* Mg5Ag6Ga (Immm): r²SCAN interband ε2 at 3 eV 6.8, interband ε2 at 5 eV 2.1
* Cu5Ga (P-62m): r²SCAN interband ε2 at 0.5 eV 33, interband ε2 at 0.75 eV 20, interband ε2 at 1 eV 31, interband ε2 at 1.25 eV 36, interband ε2 at 1.5 eV 28, interband ε2 at 2 eV 7.5
* YNi2Al (Pmmn): r²SCAN interband ε2 at 0.5 eV 69, interband ε2 at 0.75 eV 45, interband ε2 at 1 eV 33, interband ε2 at 1.25 eV 26, interband ε2 at 1.5 eV 22, interband ε2 at 2 eV 15
* TlNiS (P21/c): r2SCAN+rVV10 interband ε2 at 0.5 eV 30, interband ε2 at 0.75 eV 26, interband ε2 at 1 eV 21, interband ε2 at 1.25 eV 18, interband ε2 at 1.5 eV 18, interband ε2 at 2 eV 15
* HfTiNb14 (Cmmm): r²SCAN interband ε2 at 0.5 eV 127, interband ε2 at 0.75 eV 59, interband ε2 at 1 eV 28, interband ε2 at 1.25 eV 20, interband ε2 at 1.5 eV 16, interband ε2 at 2 eV 15
* CaScAl4 (F-43m): r²SCAN interband ε2 at 0.5 eV 86, interband ε2 at 0.75 eV 45, interband ε2 at 1 eV 23, interband ε2 at 1.25 eV 18, interband ε2 at 1.5 eV 17, interband ε2 at 2 eV 30
* Y2PdAl (P4/mmm): r²SCAN interband ε2 at 3 eV 10, interband ε2 at 5 eV 7.9
* TiTa3 (P4/mmm): r²SCAN interband ε2 at 0.5 eV 130, interband ε2 at 0.75 eV 58, interband ε2 at 1 eV 30, interband ε2 at 1.25 eV 17, interband ε2 at 1.5 eV 12, interband ε2 at 2 eV 6.8
* LuMgAu2 (Fm-3m): r²SCAN interband ε2 at 3 eV 4.1, interband ε2 at 5 eV 5.1
* LaCu2AsN (Cmcm): r²SCAN interband ε2 at 3 eV 9.1, interband ε2 at 5 eV 7.5
* Cr3Ga (Pm-3n): r²SCAN interband ε2 at 3 eV 18, interband ε2 at 5 eV 11
* Ti6Ge2Sb (P-62m): r²SCAN interband ε2 at 0.5 eV 52, interband ε2 at 0.75 eV 42, interband ε2 at 1 eV 42, interband ε2 at 1.25 eV 36, interband ε2 at 1.5 eV 30, interband ε2 at 2 eV 14
* Sr2NiNbO6 (I4/m): r2SCAN+U interband ε2 at 0.5 eV 4.1, interband ε2 at 0.75 eV 5.7, interband ε2 at 1 eV 3.7, interband ε2 at 1.25 eV 2.7, interband ε2 at 1.5 eV 3.4, interband ε2 at 2 eV 1.9
* MgNi4Au (F-43m): r²SCAN interband ε2 at 0.5 eV 118, interband ε2 at 0.75 eV 63, interband ε2 at 1 eV 41, interband ε2 at 1.25 eV 28, interband ε2 at 1.5 eV 20, interband ε2 at 2 eV 18
* AcNiZn (P-6m2): r²SCAN interband ε2 at 3 eV 8.0, interband ε2 at 5 eV 3.5
* Y2MgAu3Ga4 (P-4m2): r²SCAN interband ε2 at 0.5 eV 70, interband ε2 at 0.75 eV 35, interband ε2 at 1 eV 22, interband ε2 at 1.25 eV 17, interband ε2 at 1.5 eV 15, interband ε2 at 2 eV 16
* Sc3RhIn2AlGe2 (Amm2): r²SCAN interband ε2 at 0.5 eV 16, interband ε2 at 0.75 eV 12, interband ε2 at 1 eV 18, interband ε2 at 1.25 eV 21, interband ε2 at 1.5 eV 21, interband ε2 at 2 eV 19
* Hf2TaNi (P4/mmm): r²SCAN interband ε2 at 3 eV 12, interband ε2 at 5 eV 11
* Ca3Pd2In9 (Immm): r²SCAN interband ε2 at 3 eV 13, interband ε2 at 5 eV 5.6
* LaYPd5Ge2 (P4/mmm): r²SCAN interband ε2 at 3 eV 10, interband ε2 at 5 eV 7.5
* La2Pd5Pt5 (Pmmm): r²SCAN interband ε2 at 3 eV 13, interband ε2 at 5 eV 7.9
* ThNbC2 (Pnma): r²SCAN interband ε2 at 3 eV 11, interband ε2 at 5 eV 10
* SrNiRhCu (R3m): r²SCAN interband ε2 at 0.5 eV 47, interband ε2 at 0.75 eV 43, interband ε2 at 1 eV 24, interband ε2 at 1.25 eV 20, interband ε2 at 1.5 eV 23, interband ε2 at 2 eV 19
* Ca5Rh2Ag2 (Cmce): r²SCAN interband ε2 at 0.5 eV 66, interband ε2 at 0.75 eV 53, interband ε2 at 1 eV 32, interband ε2 at 1.25 eV 21, interband ε2 at 1.5 eV 16, interband ε2 at 2 eV 14
* Li9Al4Sn5 (P-3m1): r²SCAN interband ε2 at 0.5 eV 52, interband ε2 at 0.75 eV 39, interband ε2 at 1 eV 33, interband ε2 at 1.25 eV 27, interband ε2 at 1.5 eV 24, interband ε2 at 2 eV 24
* HfRhIrIn (F-43m): r²SCAN interband ε2 at 0.5 eV 42, interband ε2 at 0.75 eV 23, interband ε2 at 1 eV 21, interband ε2 at 1.25 eV 13, interband ε2 at 1.5 eV 15, interband ε2 at 2 eV 17
* NiRu2Ga3 (Cmmm): r²SCAN interband ε2 at 0.5 eV 18, interband ε2 at 0.75 eV 21, interband ε2 at 1 eV 20, interband ε2 at 1.25 eV 21, interband ε2 at 1.5 eV 23, interband ε2 at 2 eV 17
* Cu4InGa (F-43m): r²SCAN interband ε2 at 0.5 eV 67, interband ε2 at 0.75 eV 63, interband ε2 at 1 eV 69, interband ε2 at 1.25 eV 67, interband ε2 at 1.5 eV 27, interband ε2 at 2 eV 16
* ScFeZn4 (F-43m): r²SCAN interband ε2 at 0.5 eV 67, interband ε2 at 0.75 eV 34, interband ε2 at 1 eV 50, interband ε2 at 1.25 eV 36, interband ε2 at 1.5 eV 34, interband ε2 at 2 eV 21
* Sr2MgAl3 (R-3m): r²SCAN interband ε2 at 3 eV 8.9, interband ε2 at 5 eV 4.0
* YNi3Si (P4mm): r²SCAN interband ε2 at 3 eV 9.5, interband ε2 at 5 eV 5.7
* DyPd2Ge (Pnma): r²SCAN interband ε2 at 3 eV 12, interband ε2 at 5 eV 7.4